[PBEsol] orthorhombic niobium titanium vanadium oxide Nb2TiVO8 (space group #44): bulk modulus = 214 GPa
[PBEsol] tetragonal NiCuZnAl intermetallic (space group #99): bulk modulus = 151 GPa